First-principles data

Calculations on ordered GaTe0.5Se0.5 [#99] with OFR2 yield an average volume per atom of 23 A^3/atom.